DFT results

[PBEsol at r²SCAN's lattice] quartz (silica) [P3221], Sn–N complex (Sn_Si–N_O), q = -1, point group C1: bond length N-Si (at the defect) = 1.652 Å